First-principles data

formula; space group; system; functional; remark; theoretical band gap [eV]; lab value
Na2TaNbO6; P4/mmm; -; HSE06@PBE; -; 3.52; -
Pd2Pt3; I4/mmm; -; DFT (PBE); -; 0.00; -
SiC; P63/mmc; at 10 GPa; DFT (PBE); -; 0.00; SiC (6H) at ambient pressure: band gap = 3.0 eV (approximate value)
InTe; -; atomically thin sheet, keeping the InSe lattice; DFT (r2SCAN); -; 1.86; -
Sc3InAl2N6; Cm; +0.75% biaxial strain in the (001) plane; HSEsol; -; 2.27; -
pyrargyrite Ag3SbS3; -; P = 2 GPa; DFT (PBEsol); -; 0.50; Ag3SbS3 (R3c) at ambient pressure: band gap = 1.77 eV (single crystal, thermal gap from intrinsic conductivity, conductivity vs temperature)
Zr2Rh; I4/mcm; -1.5% biaxial strain in the (001) plane; PBEsol+SOC; -; 0.00; unstrained Zr2Rh (I4/mcm): band gap = 0 eV (a metal, no gap)
Co3PtGeSi3; R3; biaxially strained by +1.5% in the (11-20) plane; DFT (PBE); -; 0.00; -
ScInTe3; P3m1; -; PBE0; -; 1.51; -
Yb2Ti2O7; Fd-3m; -; HSEsol; 4f levels left out; 4.23; -
ordered SnS1.5Se0.5; P3m1; biaxially strained by +0.5% in the (0001) plane; GW (G0W0 from LDA); -; 0.93; -
Sn2CSi; P21/m; -; r²SCAN+rVV10; -; 0.00; -
ordered AlP0.5As0.5; P3m1; P = 0.5 GPa; GW (G0W0 from PBEsol); -; 2.25; -
ordered Pt2Ge0.5Si0.5; Pmn2_1; -; DFT (PBEsol); -; 0.00; -
InAgO; P4/mmm; keeping the InNaO lattice; AM05; -; 0.00; -
CuPt-ordered In0.5Ga0.5As; R3m; -; hybrid DFT (HSE06); -; 0.48; In0.5Ga0.5As (alloy, F-43m): band gap = 0.81 eV
In5GaN6; P3m1; -3% [11-20] uniaxial strain, lateral dimensions fixed; PBEsol+D3(BJ); -; 0.00; -
ordered In0.5Ga0.5Se; -; atomically thin sheet; DFT (PBEsol); -; 1.37; -
ordered Zr0.25Hf0.75S2; -; atomically thin sheet; hybrid DFT (HSE06); -; 2.06; -
VCoSi; P-62m; -; DFT-LDA; -; 0.00; -
In3B4P7; Cm; P = 2 GPa; rVV10; doubtful: the gap is so narrow that the bands may be crossed or inverted; 0.12; -
Na2NbNO6; R32; P = 2.5 GPa; DFT (PBEsol); -; 1.62; -
Li2SnWO6; P4/m; P = 2.5 GPa; WC; -; 2.33; -
ordered Sn0.5Si0.5O2; Cmmm; +1% [100] uniaxial strain, lateral dimensions fixed; DFT (PBE); -; 1.65; -